DFT results

the CuPd7As2(1 0 0) surface [#139] (5.9 Å thick film) was studied in optB88-vdW, where its workfunction equals 4.74 eV.
Within r2SCAN meta-GGA, Ru on the Ga site in Al2GaInP4 [#25] (1 in every 4 substituted) is found to have a net μ_spin per cell of 1 μ_B and a largest atomic spin magnetic moment of 0.432 μ_B.